First-principles data

rVV10 predicts that tetragonal PbCdO2 (#99) has an average volume per atom of 18.5 Å3/atom.
rVV10 gives monoclinic SnGeSSe (#6) an average volume per atom of 25.7 Å3/atom.
SevenNet-l3i5 (machine-learned potential) gives monoclinic GeHfN2O (#8) an average volume per atom of 16.0 Å3/atom.
DFT-PBEsol gives monoclinic Sc3B5As7P (#6) an average volume per atom of 16.3 Å3/atom.
MACE-MPA-0 (machine-learned potential) predicts that orthorhombic CdMgCa3O5 (#44) has an average volume per atom of 13.1 Å3/atom.
DFT-PBEsol gives monoclinic ordered In0.2Al0.8N (#12) an average volume per atom of 9.1 Å3/atom.
RPBE+D3 gives Al2PCl (Pmn21) an average volume per atom of 25.3 Å3/atom.
DFT-PBEsol predicts that InGaS2 (Pmn21) has an average volume per atom of 21.3 Å3/atom.
DFT-PBE gives cubic GeC7 (#215) an average volume per atom of 7.2 Å3/atom.
SevenNet-l3i5+D3(BJ) (machine-learned potential) gives LaYO3 (P3m1) an average volume per atom of 15.0 Å3/atom.
DFT-PBE predicts that tetragonal Al4ZnPd (#97) has an average volume per atom of 16.3 Å3/atom.
DFT-PBEsol predicts that Zr2VW3Si3 (Amm2) has an average volume per atom of 15.6 Å3/atom.